(311) PtNi4Mg surface (space group F-43m) / r2SCAN / surface energy γ: 1.8 J m⁻²
Ti4MoRe5 (space group P4/mmm), (105) surface / r2SCAN / surface energy γ: 3.1 J m⁻²
FeNi4 (space group I4/m), (101) surface / r2SCAN / surface energy γ: 2.6 J m⁻²
(201) SnPdS surface (space group P2_13) / r2SCAN / surface energy γ: 0.9 J m⁻²